Simulation summary

HgSnNP (space group P3m1), (11-20) surface, 3.9 Å film by PET-MAD-S 1.6 (machine-learned potential) → specific surface energy 0.46 J/m2
HfSe (11-20) (space group P-6m2), thickness t = 7.0 Å by SevenNet-l3i5 (machine-learned potential) → specific surface energy 1.07 J/m2